N$_2$(ads) on clean Cu(100), intact molecule, surface coverage 0.99 nm^-2 by rev-vdW-DF2 -> shortest N(adsorbate)-Cu(surface) bond length 1.98 Å